HfTaC2 (R-3m)
functional: r2SCAN meta-GGA
E_form: -0.9 eV/atom

AgGa2Si2As5 (P21)
functional: r2SCAN meta-GGA
E_form: -0.2 eV/atom

ScSbSe2S (Pnma)
functional: r2SCAN meta-GGA
E_form: -1.1 eV/atom

Mg4AuGaSi (P4/mmm)
functional: r2SCAN meta-GGA
E_form: -0.2 eV/atom